Ba2SrTi3O9 (space group No. 25) was studied in rigid-ion Morse (force field) (remark: doubtful), where its cell volume per atom equals 12.6 A^3/atom.
Within PET-OMat-S (machine-learned potential), Co4Pt3Pd (space group Pmmm) (at 12 GPa) is found to have a cell volume per atom of 12.4 A^3/atom.
Within PET-OMat-S (machine-learned potential), ZrCo6Ge4Si2 (space group No. 187) is found to have a cell volume per atom of 12.9 A^3/atom.
GeSi2N4 (space group P21/m) (+0.8% uniaxial strain along [010]) was studied in GGA-PBEsol, where its cell volume per atom equals 11.1 A^3/atom.